Simulation summary

α-cristobalite SiO2(101) with 2.4 OSiMe3 and 2.4 OH per nm², band of the rock of CH3 bonded to Si (mixed with the antisymmetric Si-C stretch of CH3 bonded to Si; motion of the slab's own bonds; the 2nd highest in wavenumber of 3 such; 6 modes per cell) at the reacting site after the step O-H* + SiMe3(NMe2) → O-SiMe3* + HNMe2, 1.6 nm² cell by PBEsol (remark: not checked against measurements; one of several forms of this termination; the product may have lower forms; less sure, as it couples to atoms that were held; rough, from few k-points) → IR intensity per cell summed over both in-plane directions 500 km/mol